First-principles data

* interstitial O at the coincidence interface of IrAl(110) with Ta-terminated WC-type TaN(0001), most stable site, one solute atom per 1.14 nm², matched at 9:16 surface cells, rotated by 5.9°, TaN strained by -0.4% and -4.2%: r2SCAN (remark: an idealized interface, with no sites tried inside the TaN) smallest O-Al spacing around the O solute 1.74 Å, smallest O-Ta spacing around the O solute 1.99 Å, Voronoi volume of the O solute 10.0 Å3
* Ru_n cluster (n = 2) on Si(100)-(2×1) precovered with one NH2 + H pair per dimer, all NH2 on a single side of the dimer row, lowest-energy structure found, surface reactions included: PBEsol (remark: the same calculation in r2SCAN+rVV10 missed its lab check; may include a change of the surface itself; an atom lies within the surface; it reacts with the surface, and a lower structure may well be missing) energy per atom to break the cluster up completely into isolated adatoms on the surface -0.04 eV
* the aqueous reaction H2O + H14OSi9 (SMILES O[Si]12[SiH2][SiH]3[SiH2][SiH]([SiH2][SiH]1[SiH2]3)[SiH2]2) → H16O2Si9 (SMILES O[Si]1(O)[SiH2][SiH]2[SiH2][SiH]([SiH3])[SiH2][SiH]1[SiH2]2), undissociated molecules at 1 mol/L in pure water, no explicit solvent: LC-ωPBE-D3(BJ)/SMD//B3LYP-D4 (remark: checked against only a few measurements) ΔG_rxn at 25 °C -62.3 kJ/mol
* wurtzite BeO in P63mc, no. 186, interstitial phosphorus atom: HSE06 (remark: a lower state may be missing; the guest may have taken a host atom's site; the host's gap may be too narrow; this method missed its lab check) trap level Et − Ev (1+/3+) 3.70 eV, trap depth Ec − Et (1+/3+) 5.87 eV, trap level Et − Ev (3−/1−) 6.83 eV, trap depth Ec − Et (3−/1−) 2.73 eV
* antipolar orthorhombic (Pbca) ZrO2, clamped to the polar phase's (001) plane at +3% biaxial strain, in its own lowest orientation: r2SCAN+rVV10 (remark: not checked against measurements) minimum pseudocubic lattice parameter 4.907 Å, intermediate pseudocubic lattice constant 5.213 Å, largest pseudocubic lattice parameter 5.429 Å
* gas-phase dissociative electron attachment e⁻ + WPhCl5 → WPhCl4 + Cl⁻: ωB97M-V//ωB97X-D3(BJ) (remark: not checked against measurements; far from the other functionals) thermodynamic energy threshold E_thr at 0 K -1.98 eV
* substitutional W on the Ru site in amorphous Ru50Ta50, site average: r2SCAN (remark: not checked against measurements; a learned potential made the glass; only 2 sites gave a value) E_sub (vs. bulk W and bulk Ru) 0.85 eV
* Al3Ti in I4/mmm, Mg on Al's site, the 4d Al site, D022 structure: RPBE + defect scattering theory (remark: not checked against measurements) Δρ0,avg/c in the dilute limit 3.01 μΩ cm per at.%
* a-Si3N4 (F: 4.3 nm⁻², NH: 4.3 nm⁻²), reaction N-H* + Hf(NMe2)4 → N-Hf(NMe2)3* + HNMe2 (Hf(NMe2)4 = tetrakis(dimethylamido)hafnium), A = 1.16 nm², P = 10 Pa: transition-state theory on HSE06-D3(BJ)//r2SCAN+rVV10 (remark: r2SCAN+rVV10 missed its lab check on sticking probabilities; crowded by its periodic images; its edge-sharing tetrahedra may be unusually reactive; one patch of a glass that a learned potential made; the slab has a lower form; with estimated vibrations) Arrhenius parameter Ea for the rate constant from the adsorbed state at 250 °C 0.49 eV, common logarithm of the forward reaction rate coefficient (per second, from the adsorbed state) at 250 °C 7.2, log10 of the backward rate constant (s⁻¹) at 250 °C 3.2, log10 of the reactive sticking coefficient at 250 °C -1.7
* Br3 Ti1 in R-3, no. 148: rev-vdW-DF2 (remark: not checked against measurements; has imaginary modes; open d shells are described poorly without a U) formation energy per atom (from solid Ti and Br₂ gas) -1.48 eV/atom
* gaseous WO(OH)(OtBu), name: (tert-butoxo)(hydroxo)oxotungsten: ωB97M-V//ωB97X-D3(BJ) (remark: not checked against measurements) adiabatic electron affinity 0.63 eV
* reaction S(O)2(OH)(OOH) + Si(OH)2(SiH3)2 → H2SO4 + Si(OH)2(SiH3)(OSiH3) in aqueous solution, 1 M undissociated species in pure water, implicit solvent only: DLPNO-CCSD(T)/CBS//B3LYP-D4 plus ωB97M-V/SMD solvation (remark: checked against only a few measurements) ΔG_rxn at 25 °C -575.8 kJ/mol